First-principles data

Within r2SCAN+SOC, substitutional Ag on the Pd site (Ag_Pd) in YPdAl5 [#123] (1-in-4 replacement) is found to have a substitution energy E_sub of 2.5 eV.
Substitutional C on the N site (C_N) (site 1 of 4) in Y3Sc5N8 [#12] (1-in-16 replacement) was studied in r²SCAN, where its substitution energy E_sub equals 4.1 eV.
Substitutional As on the Si site (As_Si) (4-fold site) in Sr2Cu4ZnSi3 [#21] (1-in-9 replacement) was studied in PET-OMat-S (machine-learned potential), where its substitution energy E_sub equals -0.6 eV.
Substitutional Re on the Mo site (Re_Mo) in Ta3W3Mo [#160] (1-in-4 replacement) was studied in HSE06, where its substitution energy E_sub equals -0.7 eV.
Within rVV10, Li substituting for C in rhombohedral graphite (C) [R-3m] (1 in 64) (remark: doubtful: the cell's symmetry or starting geometry may have kept it from a lower structure) is found to have a substitution energy E_sub of 6.5 eV.
Si substituting for B in Li2B2S5 [Cmcm] (1 in 8) was studied in PBEsol+D3(BJ) (remark: doubtful: it includes the strain energy of another functional's geometry), where its substitution energy E_sub equals 0.4 eV.
Ga substituting for Si (next to 1 Ge, 4 Si and 5 W) in WGeSi [P4mm] (1 in 16) was studied in SOGGA11 (remark: doubtful: it includes the strain energy of another functional's geometry), where its substitution energy E_sub equals 0.4 eV.
Substitutional Sr on the Ba site (Sr_Ba) in BaP3 [#14] (1-in-8 replacement) was studied in PBEsol+D3(BJ) (remark: doubtful: it includes the strain energy of another functional's geometry), where its substitution energy E_sub equals 0.3 eV.
Within HSE06, substitutional Hg on the Cd site (Hg_Cd) (next to 4 S) in CdZn3S3Se [#156] (1-in-8 replacement) (remark: doubtful: it includes the strain energy of another functional's geometry) is found to have a substitution energy E_sub of 1.1 eV.
Within r²SCAN, substitutional Cu on the Pt site (Cu_Pt) in L12 PtNi3 (1-in-8 replacement) (remark: doubtful: the cells may be in different spin or electronic states, so their differences needn't come from the stated change) is found to have a substitution energy E_sub of 0.5 eV.
Substitutional Pb on the Bi site (Pb_Bi) in Y3Sc3RuBi2 [#157] (1-in-6 replacement) was studied in r²SCAN, where its substitution energy E_sub equals 0.4 eV.
P substituting for N in Zr5Ge3N [P63/mcm] (1 in 4) was studied in HSE06, where its substitution energy E_sub equals 1.2 eV.
Substitutional As on the Si site (As_Si) (6-fold site) in Hf2Ni12Si7 [#147] (1-in-14 replacement) was studied in r2SCAN+SOC (remark: doubtful: it includes the strain energy of another functional's geometry), where its substitution energy E_sub equals 0.4 eV.
Substitutional Ru on the Fe site (Ru_Fe) in spinel manganese ferrite [#227] (1-in-8 replacement) was studied in r²SCAN (remark: doubtful), where its substitution energy E_sub equals 1.1 eV.
Substitutional Cr on the Ti site (Cr_Ti) in L12 TiIr3 (1-in-8 replacement) was studied in SevenNet-l3i5 (machine-learned potential), where its substitution energy E_sub equals 2.1 eV.
Ta substituting for Hf in Hf2Zn [I4/mmm] (1 in 18) was studied in r2SCAN+SOC (remark: doubtful: it includes the strain energy of another functional's geometry), where its substitution energy E_sub equals 0.7 eV.
Substitutional Hf on the Sc site (Hf_Sc) in ScNiZn4 [#51] (1-in-4 replacement) was studied in r2SCAN+rVV10, where its substitution energy E_sub equals 0.4 eV.
Substitutional Au on the Hg site (Au_Hg) in Cu2HgGeSe2Te2 [#5] (1-in-4 replacement) was studied in PBEsol, where its substitution energy E_sub equals 0.4 eV.
Pb substituting for Al in SrAl2P2 [P63/mmc] (1 in 12) was studied in HSE06 (remark: doubtful: it includes the strain energy of another functional's geometry), where its substitution energy E_sub equals 1.8 eV.
Within LDA, substitutional Ge on the Ga site (Ge_Ga) (next to 1 Ga, 1 S and 2 Te) in a sheet of Ga2TeS (1-in-16 replacement) (remark: doubtful) is found to have a substitution energy E_sub of 1.3 eV.
Within r²SCAN, substitutional Mn on the Cd site (Mn_Cd) (site 1 of 2) in MgCd3Te4 [#25] (1-in-12 replacement) is found to have a substitution energy E_sub of -0.1 eV.
Br substituting for Fe in LiLa2FeO6 [R-3] (1 in 4) was studied in vdW-DF-C09 (remark: not the ground state; doubtful: it includes the strain energy of another functional's geometry), where its substitution energy E_sub equals 6.1 eV.
Within r²SCAN, substitutional Lu on the Sc site (Lu_Sc) (next to 1 Fe, 6 Sc and 7 Zn) in Sc6FeZn5 [#12] (1-in-12 replacement) is found to have a substitution energy E_sub of 0.2 eV.
Within r²SCAN, substitutional Zn on the Ga site (Zn_Ga) in YCu3Ga2 [#191] (1-in-12 replacement) is found to have a substitution energy E_sub of 0.3 eV.